Calculated properties

formula  space group  system  functional  remark  integrated p spin density inside the atomic PAW sphere [electrons]
monoclinic HfO2  -  Zr–N complex (Zr_Hf–N_O), charge +2, spin 1/2, on the O site with 3 Hf at a mean 2.08 Å, about C1 symmetry, nucleus: O with 1 Zr at 2.07 Å and 2 Hf at 2.08 to 2.15 Å, 2.62 Å from the atom with the most spin  HSE06  -  0.025
monoclinic ZrO2  P21/c  Si–Si complex (Si_Zr–Si_Zr), charge +1, spin 1/2, about C1 symmetry, nucleus: O with 1 Si at 1.65 Å and 2 Zr at 2.18 to 2.72 Å, 2.13 Å from the atom with the most spin  HSE06  -  0.297
wurtzite AlN  -  Mg–Be complex (Mg_Al–Be_Al), charge -1, spin 1/2, about Cs symmetry, nucleus: Be with 4 N at 1.79 to 1.85 Å, part of the defect, 1.83 Å from the atom with the most spin  HSE06  -  -0.003
hexagonal GeO2  -  vacancy–Hf complex (Vac_O–Hf_Ge), charge +1, spin 1/2, about C1 symmetry, nucleus: O with 2 Ge at 1.74 Å, 4.43 Å from the atom with the most spin  HSE06  this charge is never the stable one  0.005
h-BN  P63/mmc  Si–Be complex (Si_B–Be_B), at the measured lattice, charge -1, spin 1/2, about C1 symmetry, nucleus: N with 1 B at 1.40 Å, 1 Be at 1.57 Å and 1 Si at 1.66 Å, 1.66 Å from the atom with the most spin  HSE06  this charge is never the stable one  0.064
alpha-GaN  -  F–Fe complex (F_i–Fe_Ga), charge -1, spin 5/2, about Cs symmetry, nucleus: N with 3 Ga at 1.88 to 1.96 Å and 1 Fe at 2.06 Å, 2.06 Å from the atom with the most spin  HSE06  -  0.099
α-Al2O3  R-3c  Ge–Ga complex (Ge_Al–Ga_Al), charge 0, spin 1/2, about C3 symmetry, nucleus: O with 4 Al at 1.84 to 1.99 Å, 4.19 Å from the atom with the most spin, mean of 3 alike  HSE06  this charge is never the stable one  0.003
HfZrO4 (hafnium zirconium oxide)  Pc  H–La complex (H_i–La_Zr), polar orthorhombic phase, Hf and Zr in alternate (001) planes, charge -1, spin 1/2, about C1 symmetry, nucleus: O with 2 Zr at 2.02 to 2.24 Å, 1 Hf at 2.09 Å and 1 H at 2.12 Å, 2.24 Å from the atom with the most spin  HSE06  this charge is never the stable one  0.007
α-quartz SiO2  P3221  B on Si's site next to interstitial K, charge +1, spin 1/2, about C1 symmetry, nucleus: O with 1 Si at 1.65 Å and 1 K at 2.44 Å, with the most spin  HSE06  -  0.709
rocksalt MgO  -  vacancy–N complex (Vac_Mg–N_O), charge 0, spin 1/2, about Cs symmetry, nucleus: N with 1 O at 1.42 Å and 3 Mg at 2.10 to 2.21 Å, part of the defect and with the most spin  HSE06  this charge is never the stable one  0.458
InGaZnO4 (indium gallium zinc oxide)  P2/m  Mg–Li complex (Mg_Zn–Li_Zn), Ga and Zn ordered in rows, charge +1, spin 1, about Cs symmetry, nucleus: O with 1 Li at 1.92 Å and 3 In at 2.14 to 2.15 Å, 2.84 Å from the atom with the most spin  HSE06  -  0.062
wurtzite ZnO  P63mc  Ag on Zn's site next to N on O's site, charge +1, spin 1/2, about Cs symmetry, nucleus: N with 1 O at 1.27 Å, 1 Zn at 1.99 Å and 1 Ag at 2.12 Å, part of the defect and with the most spin  HSE06  this charge is never the stable one; the ground state is unsure  0.676